Calculated properties

## SrPtSb (P$\bar{6}$m2), r2SCAN structure
HSE06 + Boltzmann transport with a constant relaxation time results
remark: the same calculation in r2SCAN missed its lab check on Hall coefficients for a constant mean free path; without dispersion, so weakly bound layers or chains may lie too far apart; so anisotropic that a polycrystal's value can lie far from the mean
low-field ordinary Hall constant at 295 K for a field applied along the a direction (positive if hole-like): 2.04 ×10⁻¹⁰ m³/C
295 K low-field ordinary Hall coefficient (B along c, electrons negative, holes positive): 6.25 ×10⁻¹⁰ m³/C
295 K ordinary Hall coeff. (low field, avg. over directions, − for electrons, + for holes): 3.44 ×10⁻¹⁰ m³/C